First-principles data

r2SCAN+rVV10 predicts that the RbLiO (001) surface [P4/nmm] has a semilocal ionisation energy of 1.30 eV and a semilocal electron affinity of -1.19 eV.

HSE06 gives Sr4Pb3Cu2S8 [C2/m] a calculated least direct gap of 1.85 eV.